Simulation summary

At the r2SCAN, intrinsic part, bands filled at 300 K level, omega-WB2 shows a r2SCAN spin Hall conductivity with spin polarization parallel to the spin current of 45 ħ/e S/cm and a spin-Hall conductivity (SHC) at the r²SCAN level of -149 ħ/e S/cm.
At the r2SCAN, intrinsic part, bands filled at 300 K level, GaHf2C in P63/mmc shows a r2SCAN spin Hall conductivity with spin polarization parallel to the spin current of 219 ħ/e S/cm and a spin-Hall conductivity (SHC) at the r²SCAN level of -449 ħ/e S/cm.
According to r2SCAN, intrinsic part, bands filled at 300 K, CoTa4Ge in Cmme has a r2SCAN spin Hall conductivity with spin polarization parallel to the spin current of 199 ħ/e S/cm and a spin-Hall conductivity (SHC) at the r²SCAN level of -781 ħ/e S/cm.
At the r2SCAN, intrinsic part, bands filled at 300 K level, AgIrMg2 in P63/mmc shows a r2SCAN spin Hall conductivity with spin polarization parallel to the spin current of 45 ħ/e S/cm and a spin-Hall conductivity (SHC) at the r²SCAN level of 465 ħ/e S/cm.